With hybrid DFT (HSE06), we obtain for RbReO4 (space group I41/a) a calculated smallest direct gap of 6.000 eV.

Calculations on Hf₁₆Zr₄C₁₅N (space group #8) with DFT (r2SCAN) yield a lattice constant a of 14.77 Å, a lattice constant b of 9.222 Å and a lattice constant c of 10.44 Å.